Relaxed structures from a DFT study of the aqueous cleavage of the Si-O bond of Si(OH)3-OH by water (helped by H2SO4); 3 further explicit waters, its parts already together

They can include metastable forms and fragments. Learned potentials proposed many of the starting structures.

The reactants' complex (14 H, 12 O, 1 S and 1 Si atoms, singlet), relaxed in B3LYP-D4 in a continuum of water:
28
pbc="F F F"
O 2.73 0.557 -0.982
Si 1.392 1.482 -0.923
O 0.2 0.93 -1.911
O 1.708 2.979 -1.474
O 0.868 1.477 0.641
O -0.358 -1.651 -1.436
O -2.336 -0.417 0.139
S -2.674 1.014 0.042
O -4.079 1.294 0.228
O -1.786 1.83 0.877
O -2.393 1.435 -1.468
O 1.185 -0.726 2.051
O -1.201 -1.47 2.403
O 1.978 -1.972 -0.064
H 2.649 -0.377 -0.678
H -1.423 1.317 -1.695
H 2.259 3.577 -0.947
H 2.436 -2.826 -0.087
H -0.719 -2.25 -2.108
H -1.118 -1.377 -0.876
H -0.095 1.672 0.791
H 1.543 -1.338 1.32
H 1.109 0.173 1.598
H 0.074 -0.058 -1.922
H 0.205 -1.033 2.245
H -1.612 -1.087 3.194
H -1.687 -1.083 1.635
H 1.144 -2.07 -0.589

The products' complex (14 H, 12 O, 1 S and 1 Si atoms, singlet), relaxed in B3LYP-D4 in a continuum of water:
28
pbc="F F F"
O -1.18 0.382 -1.884
Si -1.947 0.876 -0.541
O -3.074 1.913 -1.093
O -0.964 1.616 0.532
O 0.643 0.11 2.088
O 0.233 -3.178 0.004
O 3.489 -1.154 -1.739
S 2.449 -0.385 -1.087
O 1.099 -0.949 -1.308
O 2.691 -0.142 0.339
O 2.469 1.013 -1.81
O -2.62 -0.388 0.296
O -0.98 -1.864 1.779
O 1.191 2.896 -0.636
H -0.33 -0.106 -1.754
H -3.686 2.326 -0.465
H 0.964 0.414 2.951
H 1.436 0.01 1.5
H -0.51 -2.469 1.064
H -0.355 -3.692 -0.572
H -0.42 1.087 1.175
H 0.58 -2.439 -0.554
H 0.398 2.535 -0.174
H -3.261 -0.955 -0.164
H -0.297 -1.146 2.022
H -1.694 -1.364 1.279
H 1.73 3.308 0.058
H 1.944 1.743 -1.305

An intermediate (14 H, 12 O, 1 S and 1 Si atoms, singlet), relaxed in B3LYP-D4 in a continuum of water:
28
pbc="F F F"
O 0.29 3.056 0.595
Si 0.013 1.55 -0.009
O -1.516 1.119 -0.51
O 1.226 0.478 -0.267
O 0.38 2.222 -1.695
O 0.386 0.431 -3.519
O -0.075 -3.764 2.019
S -0.091 -2.555 1.226
O -1.173 -1.618 1.573
O -0.386 -3.053 -0.247
O 1.207 -1.86 1.192
O -0.369 0.893 1.725
O 1.768 0.273 3.074
O -1.206 -1.234 -1.943
H 0.085 3.197 1.531
H -2.18 0.933 0.172
H 1.286 -0.322 0.299
H 0.407 1.53 -2.462
H -0.121 -0.304 -3.101
H 1.277 0.079 -3.673
H -0.139 2.988 -1.991
H 1.789 -0.604 2.64
H -0.684 -2.31 -0.873
H -0.77 -0.027 1.723
H 0.434 0.804 2.339
H 1.655 0.09 4.02
H -1.487 -0.42 -1.459
H -2.005 -1.572 -2.379

An intermediate (14 H, 12 O, 1 S and 1 Si atoms, singlet), relaxed in B3LYP-D4 in a continuum of water:
28
pbc="F F F"
O -1.06 1.274 -0.711
Si -0.899 1.294 0.966
O -1.782 2.385 1.838
O -0.226 0.01 1.755
O -2.491 0.11 0.939
O 2.46 1.196 -0.336
O 1.526 -0.167 -2.383
S 0.604 -1.305 -2.249
O 0.689 -1.912 -0.91
O -0.864 -0.719 -2.374
O 0.701 -2.259 -3.332
O 2.412 -0.951 1.06
O -1.757 -2.344 0.414
O 0.515 2.303 0.854
H -0.52 1.946 -1.157
H -3.197 0.374 0.325
H 0.744 -0.067 1.754
H -2.257 -0.853 0.721
H 2.082 0.771 -1.169
H 1.686 1.72 0.127
H -2.648 2.093 2.158
H 0.812 2.713 1.68
H 1.91 -1.479 0.398
H 3.18 -1.481 1.322
H -2.339 -2.811 -0.204
H -1.003 0.032 -1.707
H -0.895 -2.266 -0.053
H 2.619 0.392 0.275
